First-principles data

Sr₄AgCuO₈ [C2/m], ε_biax = -4.5% in the (001) plane
functional: MACE-MPA-0 (machine-learned potential)
ΔE vs. the undeformed cell: 40.02 meV per atom
average of the two in-plane principal stresses (tension taken as positive): -10.84 GPa

Sc₂In₃Al₃N₈ [Cmm2], [100], [001] shear strain component = +1.5%
functional: PET-OMAD-S (machine-learned potential)
ΔE vs. the undeformed cell: 0.731 meV per atom
τ: 1.186 GPa

YSc₂AlN₄ [I4/mmm], +2% strain applied along the [100] axis
functional: PET-OMat-S (machine-learned potential)
ΔE vs. the undeformed cell: 3.744 meV per atom
stress along the uniaxial loading direction (positive for tension): 4.915 GPa

GaAlAsSb [R3m], ε_biax = +1.6% in the (0001) plane
functional: PBE
ΔE vs. the undeformed cell: 5.182 meV per atom
average of the two in-plane principal stresses (tension taken as positive): 1.892 GPa

B27 FeB, ε_biax = -1.2% in the (001) plane
functional: SevenNet-l3i5 (machine-learned potential)
ΔE vs. the undeformed cell: 2.598 meV per atom
average of the two in-plane principal stresses (tension taken as positive): -4.354 GPa

defect chalcopyrite HgGa2S4 [I-4], +1.5% biaxial strain in the (001) plane, other dimensions held
functional: PBEsol
ΔE vs. the undeformed cell: 2.263 meV per atom
average of the two in-plane principal stresses (tension taken as positive): 1.224 GPa

LiAgS2 [Pnnm], +0.75% uniaxial strain along [001]
functional: PBEsol
ΔE vs. the undeformed cell: 0.186 meV per atom
stress along the uniaxial loading direction (positive for tension): 0.494 GPa

In4AlN5 [C2/m], -1% biaxial strain in the (001) plane
functional: GFN1-xTB (tight binding)
ΔE vs. the undeformed cell: 2.024 meV per atom
average of the two in-plane principal stresses (tension taken as positive): -2.488 GPa

tetragonal perovskite SrRuO₃ [I4/mcm], +2% strain applied along the [001] axis
functional: PET-OMat-S (machine-learned potential)
ΔE vs. the undeformed cell: 2.673 meV per atom
stress along the uniaxial loading direction (positive for tension): 3.351 GPa

In₄GaP₂As₃ [Imm2], (100) biaxial strain, ε_∥ = +3%, ε_⊥ = 0
functional: MACE-MPA-0 (machine-learned potential)
ΔE vs. the undeformed cell: 20.03 meV per atom
average of the two in-plane principal stresses (tension taken as positive): 3.663 GPa

Mg₃PAs [Cmme], (100) biaxial strain, ε_∥ = -3%, ε_⊥ = 0
functional: PBEsol
ΔE vs. the undeformed cell: 19.08 meV per atom
average of the two in-plane principal stresses (tension taken as positive): -4.793 GPa

ordered Hf₀.₅Zr₀.₅O₂ [P-4m2], ε_biax = +0.8% in the (110) plane
functional: PET-OMAD-S (machine-learned potential)
ΔE vs. the undeformed cell: 1.767 meV per atom
average of the two in-plane principal stresses (tension taken as positive): 3.124 GPa

ordered Mg₂Si₀.₅Ge₀.₅ [P4/mmm], under uniaxial strain of +3% in the [100] direction, other dimensions fixed
functional: PET-MAD-S 1.6+D3(BJ) (machine-learned potential)
ΔE vs. the undeformed cell: 6.872 meV per atom
stress along the uniaxial loading direction (positive for tension): 3.413 GPa

InAl2Sb3 [P1], +1.5% uniaxial strain along [001]
functional: PET-OMAD-S (machine-learned potential)
ΔE vs. the undeformed cell: 1.392 meV per atom
stress along the uniaxial loading direction (positive for tension): 0.977 GPa

ordered AlP₀.₅Sb₀.₅ [P-4m2], [110], [001] shear strain component = +3.6%
functional: PET-OMAD-S (machine-learned potential)
ΔE vs. the undeformed cell: 4.115 meV per atom
τ: 1.498 GPa

SnSi4 [R3m], -2.4% biaxial strain in the (0001) plane
functional: PBEsol
ΔE vs. the undeformed cell: 13.67 meV per atom
average of the two in-plane principal stresses (tension taken as positive): -4.121 GPa